DFT results

r2SCAN run on Sc₂Rh₂Ga₃(3 1 1̄) surface (space group C2/m), terminated by Rh over Sc finished: surface energy = 1.36 J/m2
r2SCAN+rVV10 run on Rb2AgCl3 (space group Pnma), (101) surface, ending in Rb over Cl, Cl and Cl finished: surface energy = 0.29 J/m2
r2SCAN run on Cu2GeTeS2 (space group Imm2), (110) surface, ending in half a plane of Te over Cu finished: surface energy = 0.51 J/m2
r2SCAN run on CaSnO3 (space group Pnma), (100) surface, ending in 2 O over Ca finished: outer atoms move out from slab middle (O) = -0.19 Å